With GGA-PBEsol, we obtain for Ba2CoTaO6 (Fm-3m) a length of lattice vector a of 7.893 Å.
With r²SCAN, we obtain for Be incorporated on the Cu sublattice in delafossite copper gallium oxide (14.3% Be-doped) a length of lattice vector a of 3.004 Å, a cell length c of 16.98 Å, a mean dopant-site bond length (CN = 2) of 1.515 Å and a volume change per atom of 0.750 %.
Calculations on Al incorporated on the Si sublattice (9-fold site) in Ni2PdSi4 (#166) (substitution level 1/16) with r²SCAN yield a length of lattice vector a of 3.670 Å, a cell length c of 24.52 Å, a mean dopant-site bond length (CN = 9) of 2.693 Å and a volume change per atom of 0.354 %.
Calculations on Zr incorporated on the Ca sublattice in InZnCaBa (#216) (substitution level 1/8) with r²SCAN yield a length of lattice vector a of 7.958 Å, a mean dopant-site bond length (CN = 8) of 3.047 Å and a volume change per atom of -0.930 %.
Calculations on Se incorporated on the Te sublattice (6-fold site) in K2Te3 (potassium tritelluride) (#62) (substitution level 1/24) with r²SCAN yield a length of lattice vector a of 16.20 Å, a cell parameter along the b axis of 10.16 Å, a cell length c of 4.690 Å, a mean dopant-site bond length (CN = 2) of 2.627 Å and a volume change per atom of -0.668 %.
With GGA-PBEsol, we obtain for a slab cut parallel to the (100) plane of Co3FeSc4 (roughly 9 Å in thickness, corresponding to a {110} face of the cubic parent) a length of lattice vector a of 4.343 Å, a cell parameter along the b axis of 12.25 Å, an average nearest-neighbour interatomic distance of 2.556 Å and a separation of the outermost nuclei along the surface normal of 6.636 Å.
With r²SCAN, we obtain for AlGa2PAs2 (#8) a length of lattice vector a of 6.854 Å, a cell parameter along the b axis of 11.88 Å and a cell length c of 3.959 Å.
Calculations on Co3NiSi4 (P4/mmm) with GGA-PBEsol yield a length of lattice vector a of 3.898 Å and a cell length c of 5.540 Å.
With r²SCAN, we obtain for LaY5Sb6 (C2/m) a length of lattice vector a of 7.682 Å, a cell parameter along the b axis of 13.31 Å, a cell length c of 7.684 Å, a calculated density of 5.894 g cm⁻³, an average nearest-neighbour interatomic distance of 3.103 Å and a β (conventional cell) of 109.5 degrees.
With r²SCAN, we obtain for Ga substituting for Hg (site 1 of 2) in AgHg2BSe4 (I-4) (1 in 8) a length of lattice vector a of 5.921 Å, a cell length c of 10.93 Å, a mean dopant-site bond length (CN = 4) of 2.465 Å and a volume change per atom of -0.827 %.
With r²SCAN, we obtain for As substituting for S (site 2 of 3) in Ag2GeSbS4 (Pmn21) (1 in 16) a length of lattice vector a of 9.639 Å, a cell parameter along the b axis of 6.318 Å, a cell length c of 6.072 Å, a mean dopant-site bond length (CN = 4) of 2.550 Å and a volume change per atom of 2.391 %.
Calculations on Cu substituting for Zn (site 1 of 3) in Mg2Zn3Se2Te3 (Cm) (1 in 9) with r²SCAN yield a length of lattice vector a of 7.365 Å, a cell parameter along the b axis of 4.253 Å, a cell length c of 17.75 Å, a mean dopant-site bond length (CN = 4) of 2.560 Å and a volume change per atom of -1.036 %.